DFT results

| Crystal | Symmetry | System | Functional | Remark | Result |
|---|---|---|---|---|---|
| ScZrSnC | P6̄m2, No. 187 | - | DFT-r2SCAN | - | DOS within ~0.2 eV of E_F 0.329 states/eV per atom |
| Hf₃Si₂ | - | (101)-oriented slab, about 8 Å thick, with zirconium in place of the outermost hafnium | DFT-PBEsol | - | DOS within ~0.2 eV of E_F 0.824 states/eV per atom |
| TiAgAl₂ | P4mm, No. 99 | (110) surface plane, 6.3 Å thick layer | DFT (LDA) | - | DOS within ~0.2 eV of E_F 0.764 states/eV per atom |
| ScAuZnAl | - | (110)-oriented slab, about 9 Å thick, with mercury in place of the outermost zinc | DFT-PBEsol | - | DOS within ~0.2 eV of E_F 0.398 states/eV per atom |
| Ti₂InN | - | (112̄0)-oriented slab, ~9 Å thick, indexed on the ordered crystal's axes, outermost In replaced by Sc | DFT-HSE06 | - | DOS within ~0.2 eV of E_F 0.351 states/eV per atom; spin polarization near the Fermi level 8.64 %; largest single-site spin moment (m_max) 0.692 Bohr magnetons |
| Ti₄Mo | P2₁/m, No. 11 | - | r2SCAN+SOC | - | DOS within ~0.2 eV of E_F 1.175 states/eV per atom |
| Ta₂Co | I4/mcm, No. 140 | - | DFT-r2SCAN | - | DOS within ~0.2 eV of E_F 0.833 states/eV per atom |
| Hf₄CN | Cmmm, No. 65 | (010) surface plane, 3.8 Å thick layer | DFT (LDA) | - | DOS within ~0.2 eV of E_F 0.928 states/eV per atom |
| HfGeTe | P4/nmm, No. 129 | (100) surface plane, 5.8 Å thick layer | SOGGA | - | DOS within ~0.2 eV of E_F 0.760 states/eV per atom |
| Mn2NiAl3 | P4/mmm | (110) surface, 7.8 Å film | DFT-HSE06 | - | DOS within ~0.2 eV of E_F 0.339 states/eV per atom; spin polarization near the Fermi level -41.03 %; largest single-site spin moment (m_max) 4.126 Bohr magnetons |
| IrCo | P3̄m1, No. 164 | (101̄1) surface plane, 6.6 Å thick layer | DFT-PBEsol | - | DOS within ~0.2 eV of E_F 1.296 states/eV per atom; spin polarization near the Fermi level -28.20 %; largest single-site spin moment (m_max) 1.880 Bohr magnetons |
| Pd₆AgZn₂ | Fmmm, No. 69 | (010) surface plane, 10.9 Å thick layer | DFT-HSE06 | - | DOS within ~0.2 eV of E_F 0.257 states/eV per atom |
| YPd2Sn | - | (110) film, about 7 Å thick | DFT-PBEsol | - | DOS within ~0.2 eV of E_F 0.398 states/eV per atom |
| PtZn₃ | Pmmn, No. 59 | (100) surface plane, 4.4 Å thick layer | DFT-r2SCAN | - | DOS within ~0.2 eV of E_F 0.368 states/eV per atom |
| LaNiGa3 | I-4m2 | - | HISS+SOC | - | DOS within ~0.2 eV of E_F 0.325 states/eV per atom |
| Ag4ZnIn2 | C2/m | (100) surface, 5.8 Å film | BEEF-vdW | doubtful | DOS within ~0.2 eV of E_F 0.451 states/eV per atom |
| Pt₂Ga₂Al | P3̄m1, No. 164 | - | HSE12 | - | DOS within ~0.2 eV of E_F 0.146 states/eV per atom |
| VCr3 | Cmcm | (110) surface, 9.3 Å film | DFT-HSE06 | - | DOS within ~0.2 eV of E_F 0.446 states/eV per atom |
| BaIrGe | P4/nmm | (100) surface, 4.2 Å film | DFT-HSE06 | doubtful | DOS within ~0.2 eV of E_F 0.779 states/eV per atom |
| La₄AgAl | P4/mmm, No. 123 | - | DFT (LDA) | - | DOS within ~0.2 eV of E_F 1.151 states/eV per atom |
| CrNi₄ | I4/m, No. 87 | (110) surface plane, 7.8 Å thick layer | HLE17 | - | DOS within ~0.2 eV of E_F 1.456 states/eV per atom |
| FeCo3Ga2 | P4/mmm | (101) surface, 5.4 Å film | HISS | - | DOS within ~0.2 eV of E_F 0.245 states/eV per atom; spin polarization near the Fermi level 22.96 %; largest single-site spin moment (m_max) 3.317 Bohr magnetons |
| MgPd₃Cu₂ | P3̄m1, No. 164 | (101̄0) surface plane, 14.7 Å thick layer | r2SCAN+SOC | - | DOS within ~0.2 eV of E_F 0.251 states/eV per atom |
| Hf₃ZrFe₄ | P4/mmm, No. 123 | (110) surface plane, 11.0 Å thick layer | DFT-PBEsol | - | DOS within ~0.2 eV of E_F 0.937 states/eV per atom |